Formula; Symmetry; Functional; Remark; Maximum zone-center phonon frequency (no LO-TO splitting) [1/cm]
Al5P2As3; R3m; PET-MAD-S 1.6 (machine-learned potential); without LO-TO splitting; 459